Simulation summary

Within HSE06, a C dopant on an O site (C(O)) in alpha-quartz silica in P3_221 (charge 0, spin 1, about C1 symmetry, nucleus: O with 2 Si at 1.60 to 1.61 Å, 2.77 Å from the atom with the most spin) is found to have a Np↑ − Np↓ in the atom's PAW sphere of 0.015 electrons.